free-standing (011) slab of monoclinic (P21/c) ZrO2 with 8 cation layers, ε_∥ = -3% (biaxial), no surface passivation | r2SCAN+rVV10 (remark: not checked against measurements) | in-plane stress σ along the 4.98 Å cell vector (bulk reference at the same strain, + tensile, − compressive) -9.11 GPa | in-plane stress σ orthogonal to the 4.98 Å cell vector (bulk reference at the same strain, + tensile, − compressive) -10.95 GPa | absolute off-diagonal in-plane stress σ_xy of the equally strained bulk crystal (x ∥ 4.98 Å lattice vector) 1.65 GPa | in-plane surface stress τ in the direction of the 4.98 Å cell vector (positive in tension) 0.99 N/m | surface stress σ_s perpendicular to the 4.98 Å cell vector (negative if compressive) 6.05 N/m | absolute value of the shear surface stress τ_xy with x parallel to the 4.98 Å lattice vector 0.99 N/m